Simulation summary

| Crystal | Symmetry | Case | Theory | Remark | Result |
|---|---|---|---|---|---|
| hydrogenated amorphous silicon carbonitride (SiCN:H) with 21% H (modelled as Si46N32C26H28) | - | reaction Si-N + HCl → Si-Cl + H-N of one molecule with one Si-N bond, at one 1.73 Å bond picked as typical, with the attacked Si bonded to 1 H, 2 N and 1 C, and the leaving N to 3 Si at angles of 123° and 126° to the bond, in the product | r2SCAN+rVV10 | the glass is a bond-switching model; other bonds change too; the molecule splits at another bond first; the attacked bond doesn't fully break | Bader charge on Si at the site of attack 2.88 e; q_Bader(leaving N) -2.06 e; q_Bader(Cl of the molecule) -0.79 e; Bader charge of the transferred hydrogen 0.44 e |
| vitreous SnO2 | - | one Kr atom | rev-vdW-DF2 on r2SCAN+rVV10 geometries | not checked against measurements; a learned potential made the glass | solution energy at the most stable site (relative to the free gas, negative if bound, median of 5 cells) 2.59 eV |
| F-43m AlSb host with cadmium incorporated at 3.12% of the aluminum lattice positions (5.4×10²⁰ cm⁻³) | - | periodic array of neutral dopants, at the undoped r2SCAN+rVV10 lattice, no spin-orbit coupling | DFT-r2SCAN | not checked against measurements | free-hole count per dopant 1 |
| amorphous-phase In2O3 | - | H atom (of a hydroxyl; nearest O at 0.988 and 1.75 Å; its O has In at 2.21 Å (which has 5 O), In at 2.30 Å (5 O), In at 2.37 Å (6 O)) at interstitial H (charge -1; as a hydroxyl; nearest metals In at 2.3 Å, In at 2.6 Å, In at 2.7 Å, In at 2.9 Å and In at 3.0 Å) | DFT-r2SCAN | such values missed their lab check, which had only other elements; a learned potential made the glass; metals trap two of the electrons, and in HSE06 such forms are almost never as stable as charge +1; includes a lasting rearrangement of the glass | quadrupolar coupling C_Q(²H) 0.219 MHz; η (EFG) 0.07 |
| CaF2 | Fm-3m | Se on F's site | DFT-HSE06 | - | Se–F nearest-neighbour bond length for charge +5 1.80 Å; displacement of Se from the lattice site in charge state +5 2.08 Å; Se–F nearest-neighbour bond length for charge +3 1.94 Å; displacement of Se from the lattice site in charge state +3 1.80 Å; Se–F nearest-neighbour bond length for charge +1 2.08 Å; displacement of Se from the lattice site in charge state +1 0.03 Å |
| C-type yttrium oxide | - | N-on-O substitution next to a Si-on-Y substitution, charge -1, spin 1/2, on the Y site with 6 O at a mean 2.28 Å, about C1 symmetry, nucleus: O with 4 Y at 2.23 to 2.30 Å, 4.26 Å from the atom with the most spin | r2SCAN on HSE06 geometries | this charge is never the stable one | C_Q(¹⁷O) -1.12 MHz; Voronoi atomic spin population ρ 0.067 electrons |
| alpha-quartz silica | - | As-on-Si substitution next to a C-on-O substitution, net spin 1 μB at charge 0 and 0 μB at charge -1 | HISS | it has rearranged away from the named sites | mass-weighted displacement ΔQ between charge states 0 and -1 2.50 amu^½ Å; largest atomic displacement between the 0 and -1 charge states 0.17 Å |
| 4H-SiC(000-1) surface with each topmost C atom terminated by one H atom | - | etch step (*Si)3CH + CH3(g) → (*Si)3C• + CH4(g) (CH3• taking H), 0.98 nm² cell | HSE06-D3(BJ)//r2SCAN+rVV10 with a ωB97M-V cluster correction | not checked against measurements; on the hexagonally stacked one of this polytype's two terraces | reactant adsorption energy (negative if bound) -0.13 eV; ΔE (separated reactants → separated products) -0.26 eV; reaction energy ΔE_r (free reactants to adsorbed products, desorption excluded) -0.41 eV; desorption energy E_des of the volatile product 0.15 eV |